First-principles data

InNbO4 (P2/c), -1% biaxial strain in the (001) plane by HSE06 -> calculated band-gap energy 4.93 eV
cubic RhCa3O6 (Fm-3m, No. 225) by SCAN -> calculated band-gap energy 0.00 eV
Cu3VSe4 (Pmn21) by HSE06 -> calculated band-gap energy 0.76 eV
hexagonal delafossite CuScO2 by PBEsol -> calculated band-gap energy 2.30 eV [experiment: CuScO2 (phase not stated): optical gap 3.3 eV]
orthorhombic BiN2F5 (Immm, No. 71), constrained to the SbN2F5 lattice by DD-PBE0 -> calculated band-gap energy 7.52 eV
trigonal Co4MoTa (P-3m1, No. 164) by r2SCAN -> calculated band-gap energy 0.00 eV
AlSiO3 (P-31m), +1% uniaxial strain along [1-100] by r2SCAN -> calculated band-gap energy 5.87 eV
C3H20N4Te10 (Fmm2) by B1WC -> calculated band-gap energy 1.31 eV
Au5Ag (P-62m) by r2SCAN -> calculated band-gap energy 0.00 eV
tetragonal VPtGeSi (P4mm, No. 99), constrained to the PtNiGeSi lattice by PBEsol -> calculated band-gap energy 0.00 eV
tetragonal Tl5Cu (P4/mmm, No. 123), constrained to the CuIn5 lattice by r2SCAN -> calculated band-gap energy 0.00 eV
Al2SeSCl2 (Pm), -2.4% uniaxial strain along [010] by TASK -> calculated band-gap energy 4.99 eV
SnTaSTe3 (P3m1) by rVV10 -> calculated band-gap energy 0.00 eV
monoclinic ordered Hg0.5Zn0.5Se (Cm, No. 8) by HSE12 -> calculated band-gap energy 1.05 eV
rhombohedral AlZn2La4 (R-3m, No. 166) by WC -> calculated band-gap energy 0.00 eV
D03 triiron aluminide, (111) in-plane biaxial strain of +2% by HSE06 -> calculated band-gap energy 0.00 eV [experiment: unstrained Fe3Al (Fm-3m): band gap 0 eV (metallic, no gap)]